First-principles data

crystal & space group & system & method & remark & result \\
\hline
4-atom Ni nanocluster on adsorbate-free beta-Si3N4(0001) & - & unreacted with the surface & DFT (PBEsol) & the same calculation in r2SCAN+rVV10 missed its lab check; an atom lies within the surface; the surface is metastable, as it has a lower form & energy of the heaped or upright form less the flat-lying form 1.07 eV \\
nitrogen substituting for oxygen in amorphous indium gallium zinc oxide (In:Ga:Zn = 1:4:1) & - & at an O site originally bonded to Ga at 1.80 Å, Ga at 1.81 Å, Ga at 2.03 Å & DFT (r2SCAN) & a learned potential made the glass; not checked against measurements, and a related check on crystals missed; a single hole may be bound too weakly; one site in one model & Ec − ε(−1/0) 0.28 eV; ε(−1/0) − Ev 1.40 eV \\
HfCl4 on the GaAs(100) 2×2 reconstruction, As-dimer terminated, one H per dimer & - & coverage 0.78 per nm², intact & r²SCAN+rVV10 & - & slab deformation energy 0.09 eV; adsorbate preparation energy 0.39 eV; adsorbate-surface interaction energy E_int at the adsorbed geometry -1.38 eV; adsorption energy contribution from nonlocal vdW correlation -0.43 eV; ΔZPE of adsorption 0.01 eV; highest adsorbate harmonic frequency 371 cm⁻¹ \\
reaction 16/3 CuAl2(s) + [CuCl]4(g) → 4/3 AlCl3(s) + 28/3 CuAl(s) & - & - & optB88-vdW//rev-vdW-DF2 & this method missed its lab check, putting depositions too far uphill & reaction energy (electronic) -8.05 eV; Gibbs free energy of reaction at 200 °C and 1 bar partial pressure of each gas -6.57 eV; Gibbs free energy of reaction at 300 °C and 1 bar partial pressure of each gas -6.28 eV; Gibbs free energy of reaction at 400 °C and 1 bar partial pressure of each gas -5.98 eV \\
amorphous TiO2 with 4.1×10¹⁴ OH/cm² & - & reaction O-H* + Hf(MeCp)2Me2 → O-Hf(MeCp)2Me* + CH4 (Hf(MeCp)2Me2 = dimethylbis(methylcyclopentadienyl)hafnium), 1.46 nm² cell & optB88-vdW//r²SCAN+rVV10 & r2SCAN+rVV10 missed its lab check on barriers; one patch of a glass that a learned potential made & Ea from the adsorbed state 0.32 eV; energy of the transition state with respect to the separated reactants -1.12 eV \\
In-Zn-O in the amorphous phase (In:Zn at. ratio 5:1) & - & O atom (of a hydroxyl; neighbours In at 2.10 Å (which has 4 O), In at 2.29 Å (6 O), In at 2.38 Å (6 O); H at 1.002 Å; 1.0 Å from the defect) at interstitial H (charge +1; as a hydroxyl; nearest metals In at 2.5 Å, In at 2.7 Å, In at 2.8 Å, In at 2.8 Å and In at 2.9 Å) & DFT (r2SCAN) & such values missed their lab check; a learned potential made the glass; the sign means little, as η is near 1 & ¹⁷O quadrupole coupling constant (C_Q) 4.26 MHz; η (EFG) 0.97 \\
AlH2(CH3CH(CH3)O) adsorbed on Al-terminated γ-TiAl(110) & - & - & rev-vdW-DF2 & some starts fell apart, so it may be short-lived & ΔZPE of adsorption 0.05 eV; sum of net atomic Bader charges over the adsorbate -1.02 e; adsorption-induced work function shift Δφ for a surface area of 1.37 nm² per adsorbate -0.20 eV; largest harmonic frequency of the adsorbed species 3019 cm⁻¹ \\
Al2SiO5 on GaN(0001) & - & O atom (bonded to 2 Al at 1.67 to 1.68 Å with an angle of 150°; 3.3 Å into the amorphous Al2SiO5 from the interface at the Ga face (0001) of GaN) in a stack & HSE06 ΔSCF & atoms' shifts narrowly missed their lab check; one small model of the interface & O 1s BE shift (reference: mean peak position inside the amorphous Al2SiO5 film) -1.64 eV \\
amorphous Al2O3 with 7.2×10¹⁴ OH/cm² & - & reaction OH* + phenol → OPh* + H2O, 1.11 nm² cell & rev-vdW-DF2//r²SCAN+rVV10 & r2SCAN+rVV10 missed its lab check on barriers; includes a surface proton's move; one patch of a glass that a learned potential made; the slab has a lower form & Ea from the adsorbed state 0.82 eV \\
tungsten replacing one host atom in the outermost plane of the copper (110) surface & - & - & RPBE on rescaled rev-vdW-DF2 geometries & the same calculation in rev-vdW-DF2 missed its lab check on pure metals; magnetic, but relaxed without spin & W-for-Cu substitution energy vs. solid tungsten and copper 3.49 eV; ΔE_seg (this site minus the equivalent site at 3.7 Å depth) 1.41 eV \\
nickel (111) surface, bare before adsorption, with 19.2 × 10¹⁴ H atoms/cm² adsorbed & - & 0.62 nm² cell & r²SCAN+rVV10 & this method missed its lab check on level shifts & E_vac − EF 5.09 eV; change in work function from the unmodified surface 0.15 eV \\
amorphous In-Zn oxide (In:Zn = 1:2) & - & Zn atom (bonded to 4 O; 2.52 Å from the defect) (the lower in shift of 2 such) at interstitial H (charge -1; as a hydroxyl; nearest metals Zn at 2.5 Å, Zn at 2.5 Å, In at 2.5 Å, Zn at 2.6 Å and Zn at 2.8 Å) & DFT (r2SCAN) & not checked against measurements; a learned potential made the glass; metals trap two of the electrons, and in HSE06 such forms are almost never as stable as charge +1; without the cell's charged background, about 0.2 eV higher per unit of positive charge; with the core hole its sign may differ & Zn 1s binding energy shift in the initial-state approximation, relative to the Zn mean in the pristine film 0.16 eV; Zn 1s binding energy shift without final-state effects, relative to the same atom in the absence of the defect 0.19 eV \\
elemental silicon & - & boron on a lattice site neighboring the vacancy, in its lowest form at each charge & DD-r²SCAN & the spin is unsure & defect relaxation volume in charge state -1 at EF = E_VBM -20.5 Å^3; relaxation volume of the defect with charge -1, electron chemical potential at the CBM -17.8 Å^3; biaxial strain coefficient of the formation energy ((001) plane, tensile strain positive) in charge state -1, Fermi energy at the valence-band maximum 160 meV/%; lowest slope of formation energy vs. tensile strain among defect orientations, uniaxial stress along [110], charge -1, Fermi level at the valence band maximum 52 meV/%; formation energy change per unit tensile strain under [110] uniaxial stress, highest value over orientations, q = -1, EF at the valence band maximum 98 meV/% \\
gas-phase dissociation InMe(SH) → In(SH) + CH3 & - & - & r²SCAN-D4//ωB97X-D3(BJ) & not checked against measurements & BDE(0 K) 0.81 eV \\
4H-carborundum & P63mc & gallium replacing silicon, 4H polytype, hexagonal (h) Si site, charge -1, no free-carrier scattering, 1e20 defects/cm³ & HSE06 (partly with r²SCAN force constants) + T-matrix and Boltzmann transport & the same calculation in r2SCAN missed its lab check on dopants that give free carriers; from a small supercell, whose images affect the defect strongly & mean rate of pure mass-difference scattering of phonons by defects at 2 THz 0.18 ns⁻¹; mean rate of pure mass-difference scattering of phonons by defects at 3 THz 1.1 ns⁻¹; mean rate of pure mass-difference scattering of phonons by defects at 4 THz 4.8 ns⁻¹; mean rate of pure mass-difference scattering of phonons by defects at 6 THz 82 ns⁻¹; mean rate of pure mass-difference scattering of phonons by defects at 8 THz 120 ns⁻¹; mean rate of pure mass-difference scattering of phonons by defects at 12 THz 55 ns⁻¹ \\
dissociation of an isolated AuI2 molecule into AuI and I⁻ upon capture of a free electron & - & - & PBE0-D3(BJ)//ωB97X-D3(BJ) & not checked against measurements; includes a large, rough spin-orbit shift & thermodynamic energy threshold E_thr at 0 K -0.91 eV \\